{"compound": "trigonal barium metatantalate", "space_group": "#162", "method": "r2SCANh", "formation energy from the elements [eV per atom]": -3.3}
{"compound": "chalcopyrite magnesium silicon arsenide", "method": "HSE06", "average volume per atom [Å³ per atom]": 23}
{"compound": "orthorhombic Br5 Ca1 Na1", "space_group": "#62", "method": "HSEsol", "remark": "without LO-TO splitting", "highest Γ-point phonon frequency [cm^-1]": 234}
{"compound": "orthorhombic Ca1 Cu1 O6 Pt2", "space_group": "#65", "system": "start: r²SCAN+U", "method": "spin-polarised G0W0 from r2SCAN+U", "energy separation from the CBM up to the lowest empty d state in one-shot GW on r2SCAN+U [eV]": 0.00}
{"compound": "TeSe2", "space_group": "C2", "method": "r2SCAN+rVV10", "bulk modulus B_0 [GPa]": 22}
{"compound": "orthorhombic titanium oxydibromide", "space_group": "#44", "method": "HSE06+D3", "total magnetic moment per atom [Bohr magnetons per atom]": 0.0}
{"compound": "monoclinic Cu4 K1 O4 Tl3", "space_group": "#8", "method": "r2SCAN+U", "total magnetic moment per atom [Bohr magnetons per atom]": 0.0}
{"compound": "orthorhombic N8 Si2 Sr3 Ta2", "space_group": "#29", "system": "temperature: 300", "method": "Boltzmann equation in PET-MAD, on a structure that the potential relaxed and DFT didn't", "isotropic average of the lattice thermal conductivity κ_l at 300 K from MLP-based BTE calculations [W m-1 K-1]": 1.31, "lattice thermal conductivity along the most conductive direction at 300 K from the Boltzmann transport equation with a machine-learned potential [W m-1 K-1]": 1.65, "MLIP-BTE phonon thermal conductivity at 300 K, minimised over all directions [W m-1 K-1]": 1.13, "κ_L,max/κ_L,min at 300 K (MLIP, BTE)": 1.46, "mean phonon thermal conductivity κ_ph at 300 K for isotopically pure material (Boltzmann transport, machine-learned force field) [W m-1 K-1]": 1.31, "mode-averaged relative phonon linewidth ⟨Γ/ω⟩ (MLFF + BTE, 300 K) [%]": 2.61}
{"compound": "tetragonal As4 Ga2 Hg1 Si1", "space_group": "#82", "system": "(001)-oriented surface", "method": "r2SCAN", "remark": "may be polar", "surface energy [J m⁻²]": 0.7}
{"compound": "GaAlTe5", "space_group": "I-4", "method": "r2SCAN+rVV10", "shear modulus of elasticity [GPa]": 21, "elastic modulus (E) [GPa]": 48}
{"compound": "Tb4Ga2O9", "space_group": "P21/c", "system": "(011) surface", "method": "r2SCAN", "surface energy [J m⁻²]": 1.2}
{"compound": "triclinic Cd6 Cu3 In3 S14 Sn2", "space_group": "#1", "method": "a switching path (energies and Berry phases in r2SCAN+rVV10)", "intrinsic ferroelectric switching field E_sw [MV/cm]": 54.9}